First-principles data

N-doped ZnTe (F-43m, 2.8×10²⁰ cm⁻³, 1.56% of Te sites substituted), without spin-orbit coupling, r2SCAN+rVV10 cell size and shape kept as before doping, periodically spaced neutral dopants; LAK on r2SCAN geometries (remark: not checked against measurements); dopant scattering strength for holes 0.14 eV from the band edge at scattering vector 0.45 Å⁻¹, as rms matrix element times cell volume: 7 eV Å³
P-4m2 phase of GaAlAs2 in which beryllium substitutes for 12.5% of the gallium atoms (1.4×10²¹ dopants per cm³), ordered alloy phase, periodic dopants in the neutral charge state, undoped r2SCAN lattice vectors, spin-orbit effects omitted; DFT (r2SCAN) (remark: not checked against measurements); dopant scattering strength for holes 0.23 eV from the band edge at scattering vector 0.78 Å⁻¹, as rms matrix element times cell volume: 19 eV Å³
SiGe:Cd (F-43m, [Cd] = 1.5×10²¹ cm⁻³, 6.25% of the Ge sublattice), ordered alloy phase, periodic dopants in the neutral charge state, undoped r2SCAN lattice vectors, spin-orbit effects omitted; HSE06 on r2SCAN geometries (remark: not checked against measurements); dopant scattering strength for holes 0.36 eV from the band edge at scattering vector 0.80 Å⁻¹, as rms matrix element times cell volume: 240 eV Å³
AlSb:Mg (F-43m, [Mg] = 1.1×10²¹ cm⁻³, 6.25% of the Al sublattice), without spin-orbit coupling, r2SCAN+rVV10 cell size and shape kept as before doping, periodically spaced neutral dopants; HSE06 on r2SCAN geometries (remark: not checked against measurements); dopant scattering strength for holes 0.22 eV from the band edge at scattering vector 0.72 Å⁻¹, as rms matrix element times cell volume: 81 eV Å³